{"compound": "RbAsS₂", "space_group": "Cc, #9", "system": "+2% biaxial strain in the (010) plane, other dimensions held", "method": "r²SCAN", "energy relative to the unstrained cell [meV/atom]": 3.177, "mean in-plane stress, positive in tension [GPa]": 0.736}